Simulation summary

La3PdGa3Ge2 in P-62m by r2SCAN → V_zz at the Ge nucleus -15.6 ×10²¹ V/m², EFG asymmetry parameter η at the Ge site 0.00, size of the Ge NMR quadrupolar coupling C_Q 74.0 MHz, highest Ge NQR frequency 12.3 MHz
GaK2I5 in I4mm by r²SCAN+rVV10 → size of the Ga NMR quadrupolar coupling C_Q 5.00 MHz, highest Ga NQR frequency 2.50 MHz
Ti3SiN4 in Pm-3m by r2SCAN → average net Bader charge per Ti atom 1.84 e, average net Bader charge per Si atom 2.12 e, average net Bader charge per N atom -1.91 e
AuRhHf in I4mm by r2SCAN → absorption cross section per particle volume (C_abs/V) for a small sphere immersed in water, 400 to 700 nm 8.0 μm²/μm³, absorption cross section per particle volume (C_abs/V) for a small sphere immersed in water, 700 to 1350 nm 8.0 μm²/μm³